Simulation summary

With r²SCAN, we obtain for an O atom (bonded to 1 In, 1 Ga and 1 Zn; 2.32 Å from the defect) at interstitial H (charge -1; as a hydroxyl; nearest metals In at 2.5 Å, Zn at 2.5 Å, In at 2.8 Å, Ga at 2.9 Å and In at 3.0 Å) in a-InGaZnO4 (low density, 4.75 g/cc) (remark: not checked against measurements; a learned potential made the glass; metals trap two of the electrons, and in HSE06 such forms are almost never as stable as charge +1; without the cell's charged background, about 0.2 eV higher per unit of positive charge; with the core hole its sign may differ) an initial-state oxygen 1s core-electron binding energy minus its mean value in the film without defects of 0.04 eV and an initial-state contribution to the O 1s binding energy shift, referenced to the same atom with no defect present of -0.17 eV.
Calculations on rutile TiO2 with 2 B for Ti and 1 O vacancy in 8 formula units (lowest arrangement found, stress-free, space group P1, the ideal rutile cell's axes a ≤ b) with PBEsol on r2SCAN+rVV10 geometries (remark: not checked against measurements; the rutile cell is probably only metastable) yield an average Born effective charge of O along the a axis of -2.40 e, a mean Born effective charge Z*bb of O of -2.20 e and an average c-axis Born charge of oxygen of -3.05 e.
Calculations on the gas-phase reaction MoOCl4 + SiH(OSiH3)3 → MoO(Si(OSiH3)3)Cl3 + HCl (second reactant: a molecular model of a hydride; surface modeled: silica) with ωB97X-D3(BJ) yield a distance between the newly bonded H and Cl atoms in the second product of 1.28 Å and a Mayer bond order (MBO) of the newly formed H–Cl bond in the second product of 0.99.
Calculations on amorphous Al2O3 on amorphous In3GaZn2O8 (the stack's interface 1) with TASK (remark: one small model of the interface; the same calculation in HSE06 missed its lab check) yield a VBM of a-In3GaZn2O8 referenced to the VBM of a-Al2O3 of -0.06 eV and a conduction band minimum of amorphous Al2O3 relative to the conduction band minimum of amorphous In3GaZn2O8 of 4.10 eV.
Calculations on the gas-phase reaction GeMe3(NEt2) → GeMe3 + NEt2 with a collision-limit estimate on r2SCAN-D4//PBE0-D3(BJ) (remark: not checked against measurements) yield a log10 of the upper limit to the high-pressure-limit rate constant (s⁻¹) at 200 °C of -11.2, a log10 of the upper limit to the high-pressure-limit rate constant (s⁻¹) at 300 °C of -5.8 and a log10 of the upper limit to the high-pressure-limit rate constant (s⁻¹) at 400 °C of -2.1.
With r2SCAN ΔSCF on r2SCAN+rVV10 geometries, we obtain for a surface Cu atom (bonded to 9 Cu, and to Cl of the adsorbate; level with the adsorbate-free surface's top heavy atom; one of 3 alike) beside reacted ZnCl2 (split into ClZn (on Cu) and Cl (on Cu)) on bare Cu(111) (coverage 1.14 per nm²) (remark: its lab check passed, but had no case like this; other products may be lower) a binding energy of the Cu 2p3/2 photoemission line (zero at the Fermi level, calibrated using one measured line) of 932.56 eV, a Cu 2p3/2 core-level shift with respect to the substrate line of -0.24 eV, an initial-state term of ΔEB(Cu 2p3/2) relative to the substrate line of -0.34 eV and a Cu 2p3/2 final-state shift vs. the substrate line of 0.10 eV.
With LDA on r2SCAN+rVV10 geometries, we obtain for a proton bound to O at the 180° domain wall on (100) in polar orthorhombic (Pca21) Hf0.5Zr0.5O2 (with the tetragonal pattern reversed and the polar layers in register, cations ordered in planes that alternate along c, charge +1, defect at (0.25, 0.25, 0.25) of the non-polar parent's cell, 4-fold O site, one defect per 51 Å² of wall, wall moving with oxygen crossing the cation plane) (remark: not checked against measurements) a domain-wall motion barrier without the defect, for the same wall area of 0.138 eV.
With optB88-vdW//r2SCAN+rVV10, we obtain for an inhibitor layer of octylphosphonic acid (bound by OctPO3H2 → OctPO3H2*) on OH-terminated amorphous Al2O3 (7.2 OH nm⁻²) (1.11 nm² supercell) (remark: r2SCAN+rVV10 missed its lab check on layers' densities and losses; one patch of a glass that a learned potential made; some protons have moved; the slab has a lower form) a reaction energy per added molecule from 0 to 0.9 per nm² of -2.81 eV, a reaction energy per added molecule from 0.9 to 1.8 per nm² of -2.65 eV, a reaction energy per added molecule from 1.8 to 2.7 per nm² of -2.17 eV, a reaction energy per added molecule from 2.7 to 3.6 per nm² of -2.52 eV, a reaction energy per added molecule from 3.6 to 4.5 per nm² of -2.34 eV and a reaction energy per added molecule from 4.5 to 5.4 per nm² of -0.84 eV.
Calculations on a Si atom (in C4H12NSi; bonded to N and 2 C, and to O of the surface) of the adsorbed product of the step O-H* + SiMe2(NMe2)2 → O-SiMe2(NMe2)* + HNMe2 on hydroxylated monoclinic HfO2(-111) surface (2.3 terminal OH/nm², 2.3 bridging OH/nm²) (adsorbed at an areal density of 0.76/nm²) with r2SCAN on r2SCAN+rVV10 geometries (remark: the product may have lower forms) yield a ground-state Bader charge of Si of 2.96 e, a final-state Bader charge of Si, including the core-hole charge of 2.46 e and a Bader electrons gained by the adsorbate upon core-hole creation (overestimates the charge transfer) of 0.30.
Calculations on an O vacancy holding one H in amorphous In-Zn oxide (In:Zn = 1:3) (charge -1, with H bonded to Zn at 1.67 Å, In at 2.00 Å, and 2.41 Å from the nearest O) with r²SCAN (remark: a learned potential made the glass; this method's wavenumbers just missed their lab check) yield a harmonic ν_max of H of 1364 cm-1 and a Bader atomic charge of H of -0.44 e.
Calculations on an O atom (in C8H10O2Ru; bonded to C, and to Ru of the surface; one of 2 alike) of the adsorbed product of the step Ru(dmbd)(CO)3 → Ru(dmbd)(CO)2* + CO* (dmbd = 2,3-dimethylbutadiene) on bare Ru(0001) slab (adsorbed at an areal density of 0.99/nm²) with RPBE ΔSCF on r2SCAN+rVV10 geometries (remark: not checked against measurements; the product may have lower forms) yield an O 1s core-level shift relative to O bonded to C in gas-phase Ru(dmbd)(CO)3, with the work function of the adsorbate-free surface added of -3.41 eV.
Calculations on an adatom of B on free-standing monolayer h-BN with HSE (remark: not checked against measurements) yield a neutral formation energy referenced to α-B of 5.74 eV, an E^f(q = 0) at the B-rich limit of 5.74 eV and an E^f(q = 0) at the N-rich limit of 8.41 eV.
With r2SCAN+rVV10//rev-vdW-DF2, we obtain for the elementary step IrF4* + * → IrF3* + F* on Ir(111) (remark: the same calculation in rev-vdW-DF2 missed its lab check) an Ea from the adsorbed reactant of 0.27 eV.
Calculations on gaseous MnO2F⁻ (quartet, anion of: fluorodioxomanganese) with ωB97M-V//ωB97X-D3(BJ) (remark: a ground state's spin is unsure) yield an electronic spin-state splitting E_doublet − E_quartet of 0.31 eV.
With r2SCAN+rVV10, we obtain for a freestanding Hf0.5Zr0.5O2 membrane with (011) faces and 8 cation layers, derived from the polar oIII polymorph (Pca2_1) (polar axis c, Hf and Zr in alternate planes, at +3% biaxial strain, with 1 × (OH⁻ added on the positive face and H⁺ added on the negative face) per 40 Å² cell) (remark: not checked against measurements; sensitive to the arrangement of H; the k-mesh can miss a band edge) a bulk-referenced electron affinity (positive polarization face) of 2.99 eV and a bulk-referenced electron affinity (negative polarization face) of 1.22 eV.
With LAK + Landauer transport, we obtain for the [1-210](10-16) symmetric tilt GB (tilt axis, then GB plane) in hcp Os (remark: the same calculation in r2SCAN missed its lab check) a RA of 1.04 fΩ m², an average reflection probability R of 60.1 % and a Landauer conductance divided by cross-sectional area of 0.5772 ×10¹⁵ S/m².
With r2SCAN-D4//ωB97X-D3(BJ), we obtain for the gas-phase ion-pair formation e⁻ + GaMe2(NMe2) → GaMe(NMe2)⁺ + CH3⁻ + e⁻ (remark: not checked against measurements) a thermochemical threshold Eth(0 K) of 9.35 eV.
With RPBE//rev-vdW-DF2, we obtain for an adlayer of TiCp on Si-terminated C54-TiSi2(111) (surface cell area 1.36 nm²) (remark: not checked against measurements; lies above a mixture of thinner and denser layers in rev-vdW-DF2) a mean energy of formation per adsorbate from Ti(s), CH4(g) and H2(g) at 3.7 per nm² of 5.50 eV.
With r2SCAN with half a core hole, we obtain for an O atom (neighbours In at 2.00 Å (which has 4 O), In at 2.04 Å (5 O)) in amorphous In-Ga-O with In:Ga = 1:1 (sample 4, generated by quenching, no defect introduced, smeared by 1 eV, energy axis anchored to the peak position measured for ZnO) (remark: not checked against measurements; a learned potential made the glass) an absolute height of the 1st of 4 peaks in the oxygen K-edge absorption spectrum of 0.91 Mb, an oxygen K-edge photoabsorption cross section at peak 2 of 4 of 0.77 Mb, an oxygen K-edge X-ray absorption cross section at peak 3 of 4 of 0.77 Mb and an O K-edge absorption cross section at the 4th of 4 peaks of 0.58 Mb.
With r2SCAN+rVV10, we obtain for single Ag atom on unsupported graphene with a six-carbon hole (one ring) functionalized with F, one per rim atom on all 6 rim atoms (landing site, 72 atoms in the sheet supercell) a work function of the atom-bearing side of 4.30 eV.
With PBEsol (partly with r2SCAN force constants) + T-matrix and Boltzmann transport, we obtain for vanadium on the Al site in aluminum nitride (AlN) (charge state 0, 2 unpaired spins, defect concentration 1e20 cm⁻³) (remark: the same calculation in r2SCAN missed its lab check; leaves out scattering by the defect's spin or reorientation) an in-plane (⊥ c) lattice thermal conductivity at 300 K of 173 W/m·K and a phonon thermal conductivity parallel to the c-axis at T = 300 K of 162 W/m·K.
With transition-state theory on rev-vdW-DF2//r2SCAN+rVV10, we obtain for dichlorobis(cyclopentadienyl)hafnium adsorbed on a full inhibitor layer of (dimethylamino)trimethylsilane (bound by SiMe3(NMe2) + H* → SiC3H9* + C2H7N; 2.8 per nm²) on OH-terminated amorphous SiO2 (4.1 OH nm⁻²) (1.45 nm² periodic slab, gas held at 10 Pa) (remark: not checked against measurements; one patch of a glass that a learned potential made; the slab has a lower form; with estimated vibrations) a log10 of the equilibrium fractional coverage of the molecular (non-dissociated) precursor state at 250 °C, ignoring its reactions of -9.3.
Calculations on the etch step (*Si)2(*SiH)SiH + HF(g) + HF(g) → (*Si)2(*SiH)SiF + HF(g) + H2(g) (HF replacing H, with a second HF as the proton's relay) on Si(100)-(2×1), with one H on each dimer atom (1.18 nm² cell) with RPBE//r2SCAN+rVV10 (remark: not checked against measurements) yield a total binding energy of the two co-adsorbed molecules before reaction (negative if bound) of -0.01 eV, an energy of reaction between the separated reactants and the separated products of -0.85 eV, a reaction energy to the adsorbed products, referenced to the separated reactants, excluding desorption of -0.87 eV and a desorption energy (E_des) of both product molecules of 0.02 eV.
Calculations on a C atom (bonded to H, 2 C and Mo, and to 2 Mo of the surface) of intact adsorbed Mo(C6H6)2 on bare Mo(110) slab (adsorbed at an areal density of 0.89/nm²) with r2SCAN ΔSCF on r2SCAN+rVV10 geometries (remark: its lab check passed, but had no case like this; partly dissociated, with a bond stretched by over 18%; at best metastable, as a reacted form is lower) yield a binding energy of the C 1s photoemission line (zero at the Fermi level, calibrated using one measured line) of 284.91 eV.